Task: estimate the r2SCAN+rVV10 result for ScHfRu2 in P4/mmm (remark: doubtful: it includes the strain energy of another functional's geometry).
Answer: energy of formation -0.8 eV/atom

Q: What does SevenNet-0 (machine-learned potential) give for ordered Na0.5Li0.5NbO3 in R32?
A: The energy of formation is -2.4 eV/atom.

Q: What does PET-OMat-S (machine-learned potential) give for ordered Mg0.5Cd0.5S0.5Se0.5 in R3m?
A: The energy of formation is -0.9 eV/atom.

Task: estimate the DFT-LDA result for NbW3Si8 in Cmmm (remark: doubtful: it includes the strain energy of another functional's geometry).
Answer: energy of formation -0.5 eV/atom

Task: estimate the rSCAN result for ordered ScIn0.5Al0.5O3 in R3 (R3 chemical order, 54% hetero-pairs) (remark: doubtful: it includes the strain energy of another functional's geometry).
Answer: energy of formation -3.2 eV/atom

Q: What does SevenNet-l3i5 (machine-learned potential) give for LiDy4FeCd2 in R-3m?
A: The energy of formation is -0.1 eV/atom.

Q: What does DFT (PBE) give for Zr5Bi3P in P6_3/mcm?
A: The energy of formation is -0.6 eV/atom.

Q: What does PBE+U give for Ba2SmV2O7 in I4/mmm?
A: The energy of formation is -3.0 eV/atom.

Task: estimate the r2SCAN meta-GGA result for TaSi3C4 in P3m1.
Answer: energy of formation -0.2 eV/atom

As measured, NaNbO3 (Pbcm) has a formation enthalpy of -1315.9 kJ/mol (298 K).
Q: What does DFT (PBEsol) give for sodium niobate in P4mm?
A: The energy of formation is -2.5 eV/atom.

Task: estimate the PW91 result for MgNiO2 in Fd-3m (remark: doubtful: it includes the strain energy of another functional's geometry).
Answer: energy of formation -1.7 eV/atom

Q: What does r2SCAN meta-GGA give for SrNbO3 in Imma (remark: doubtful: it includes the strain energy of another functional's geometry)?
A: The energy of formation is -3.1 eV/atom.

Q: What does DFT-LDA give for NaLaI4 in Pmc2_1?
A: The energy of formation is -1.7 eV/atom.

Q: What does SevenNet-0 (machine-learned potential) give for MoCoNiSi6 in P3m1?
A: The energy of formation is -0.4 eV/atom.

Q: What does PET-MAD-S 1.6 (machine-learned potential) give for Na6AsBi in P-6m2?
A: The energy of formation is -0.5 eV/atom.

Q: What does DFT (PBEsol) give for InGa2Sb2As in Imm2?
A: The energy of formation is -0.1 eV/atom.

Q: What does DFT (PBEsol) give for Co3NiCu3Zn in P-6m2?
A: The energy of formation is 0.1 eV/atom.

Q: What does DFT-LDA give for NiAgPt2 in P4/mmm?
A: The energy of formation is 0.1 eV/atom.

Q: What does PET-OMAD-S (machine-learned potential) give for ordered HgTe0.5S0.5 in R-3m?
A: The energy of formation is -0.1 eV/atom.

Task: estimate the DFT (PBEsol) result for GaAl2As2Sb in P3m1.
Answer: energy of formation -0.3 eV/atom

Q: What does DFT (PBE) give for LiBaGaF6 in P312?
A: The energy of formation is -3.2 eV/atom.

Task: estimate the DFT (PBE) result for Sc2In3AlN6 in Pmm2 (remark: doubtful: it includes the strain energy of another functional's geometry).
Answer: energy of formation -0.6 eV/atom

Q: What does DFT (PBEsol) give for ordered Ge0.625Si0.375 in R3m?
A: The energy of formation is 0.0 eV/atom.

Q: What does DFT (PBE) give for Ta6PbSn in Pm-3?
A: The energy of formation is 0.1 eV/atom.

Task: estimate the DFT (PBE) result for Ga2Al4NSb5 in P3m1 (remark: doubtful: it includes the strain energy of another functional's geometry).
Answer: energy of formation 0.0 eV/atom

Q: What does DFT (PBE) give for LiInSn2O6 in Pmm2 (remark: doubtful: it includes the strain energy of another functional's geometry)?
A: The energy of formation is -1.3 eV/atom.

Q: What does rev-vdW-DF2 give for Nb2W3 in Fmmm (remark: doubtful: it includes the strain energy of another functional's geometry)?
A: The energy of formation is -0.1 eV/atom.

Q: What does DFT (PBE) give for Ir3NiSi8 in R-3m?
A: The energy of formation is -0.4 eV/atom.

Task: estimate the r2SCAN meta-GGA result for TaVC2 in P4/mmm (remark: doubtful: it includes the strain energy of another functional's geometry).
Answer: energy of formation -0.6 eV/atom

Q: What does DFT (PBE) give for PtNi3Ge4 in Pm?
A: The energy of formation is -0.3 eV/atom.

Task: estimate the DFT (PBEsol) result for Ba10As5ClBr4 in R-3m.
Answer: energy of formation -1.7 eV/atom

Q: What does rev-vdW-DF2 give for SnPtSSe3 in Pm (remark: doubtful: it includes the strain energy of another functional's geometry)?
A: The energy of formation is -0.4 eV/atom.